DFT (PBEsol) gives substitutional W on the Pt site in PtCoO2 (R-3m, #166) (substituted fraction x = 1/7) (remark: doubtful: differences from other cells or methods may come from unequal k-meshes, smearings or other settings) a largest single-site spin moment (m_max) of 0.275 Bohr magnetons. DFT (PBEsol) gives the (100) surface of Rh5Al (Cmmm) (11.3 Å film) a surface formation energy of 2.6 J/m2. HSE03 gives the (11-20) surface of BaSrPdAl (R3m) (11.0 Å film) a D(E) averaged from about 0.2 eV below to about 0.2 eV above E_F of 0.818 states/eV per atom. r²SCAN+SOC predicts that a neutral Sb-on-Si antisite (site 2 of 2) in La5Si2Sb (Fmmm, #69) (simulation box of 32 atoms) (remark: doubtful: the cells may differ in a second way, such as a distortion that only some of them made, so their differences needn't come from the stated change) has a D(E) averaged from about 0.4 eV below to about 0.4 eV above E_F of 1.114 states/eV per atom. DFT (PBEsol) predicts that Zr4N3 (C2/m, #12) has a D(E) averaged from about 0.4 eV below to about 0.4 eV above E_F of 0.365 states/eV per atom. HSE06 hybrid DFT gives the (100) surface of Ta2Ni3 (P4/nmm) (9.4 Å film) a D(E) averaged from about 0.2 eV below to about 0.2 eV above E_F of 0.539 states/eV per atom. r²SCAN+rVV10 predicts that Ta2WSe2Te4 (P3m1, #156) has a D(E) averaged from about 0.4 eV below to about 0.4 eV above E_F of 0.534 states/eV per atom. r2SCAN meta-GGA predicts that Ir8Pt (100) (I4/mmm, #139) (12.2 Å thin film) has a D(E) averaged from about 0.2 eV below to about 0.2 eV above E_F of 1.215 states/eV per atom.